Task: estimate the r2SCAN result for Pt diffusing along the Rh(111)/TiN(111) CSL interface (Ti termination) (16:13 lattice match, 13.9° rotation, strains of -0.4% and -0.4% in TiN) (remark: this method missed its lab check; an idealized interface; metastable, as the host can rebuild around the defect).
Answer: vacancy-mediated migration barrier of substitutional Pt on Rh sites along [-101], as an Pt–vacancy pair 1.86 eV and vacancy-mediated migration barrier of substitutional Pt on Rh sites along [1-21], as an Pt–vacancy pair 1.86 eV

Q: What does RPBE give for transgranular (lattice) diffusion of Pt in fcc Rh (remark: the same calculation in r2SCAN missed its lab check)?
A: The diffusion barrier of the Pt_RhV_Rh pair is 1.77 eV.